AgAuBa4 (#123) by DFT-r2SCAN => mean Ba Bader volume 37.5 Å^3, mean Ag Bader volume 54.5 Å^3, mean Au Bader volume 54.7 Å^3
AgMnO6Te (#163) by DFT-HSE06 => calculated VBM–CBM gap 0.5 eV
N3YZn3 (#194) by HSE06+SOC => intrinsic electrical conductivity in the a direction divided by the relaxation time at 900 K 6.1e-05 ×10¹⁸ per Ω m s, relaxation-time-normalized electrical conductivity of the undoped crystal parallel to the c axis at 900 K 5e-05 ×10¹⁸ per Ω m s
F6InMgMo (#163) by r²SCAN+SOC => magnetic anisotropy energy density 0.86 MJ/m³, MCA energy 0.81 meV per magnetic atom, magnetic anisotropy field HK 9.4 T, magnetic hardness parameter κ 4.51, upper bound on (BH)_max 11 kJ/m³
HfTiCuAu (P4mm), 197Au Mössbauer spectrum by DFT-r2SCAN => quadrupolar splitting for Au -1.75 mm/s, electric field gradient (EFG) Vzz at gold nuclei -16.5 ×10²¹ V/m², asymmetry parameter of the electric field gradient at Au 0.00
Fe5IrAl6 (Cmmm) by DFT-r2SCAN => electric field gradient (EFG) Vzz at iridium nuclei 22.9 ×10²¹ V/m², asymmetry parameter of the electric field gradient at Ir 0.35, magnitude of e²qQ/h at the Ir site 452 MHz, highest pure quadrupole resonance frequency of iridium 231 MHz
ekanite (Ca2O20Si8Th), substitutional Nb on the Th site, in the growth that favours it most by r²SCAN with HSE06 band edges => defect formation energy with EF halfway between the VBM and CBM 2.27 eV
BaF5Ga (#19), substitutional Mg on the Ga site, in the growth that favours it most by r²SCAN with HSE06 band edges (remark: further charges may be stable) => E_form at the VBM (q = 0) 0.43 eV
I-42d ZnSnP2(100) on P-4m2 AlInAs2(001) [zincblende (100)], fit 3 by r²SCAN+rVV10 (remark: not checked against measurements) => VBO (film − the substrate) 0.00 eV, CBO (film − the substrate) 0.16 eV
IrRhRuW (#47) by DFT-r2SCAN => electric field gradient (EFG) Vzz at iridium nuclei 3.81 ×10²¹ V/m², asymmetry parameter of the electric field gradient at Ir 0.34, magnitude of e²qQ/h at the Ir site 75.1 MHz, highest pure quadrupole resonance frequency of iridium 38.3 MHz
Zn2SnSiP4 (I-4), Gd on Zn's site, site 2c at 0 0.5 0.25 by r²SCAN with HSE06 band edges (remark: 4f levels left out) => E(+/0) - E_VBM 1.73 eV, E_CBM - E(+/0) 0.22 eV, E(0/−) - E_VBM 1.84 eV, E_CBM - E(0/−) 0.11 eV
monoclinic Bi2In4S9(100) covered by rhombohedral bismuth triiodide (01-12) by r²SCAN+rVV10 with HSE06 band edges (remark: this method missed its lab check) => CBO (film − the substrate) 0.26 eV
silver deposited on H-terminated diamond(001) by DFT-r2SCAN => specific interfacial energy 1.04 J/m²
chalcopyrite copper aluminum sulfide by DFT-r2SCAN => m_pol (holes) 1.6 m₀
B-type Sc2O3 (C2/m), interstitial Sc, in the growth that favours it most by r²SCAN with HSE06 band edges => E_form at the VBM (q = +1) -1.17 eV
AlLa5Zn2 (#140) by DFT-r2SCAN => magnitude of e²qQ/h at the Al site 0.270 MHz, highest pure quadrupole resonance frequency of aluminum 0.081 MHz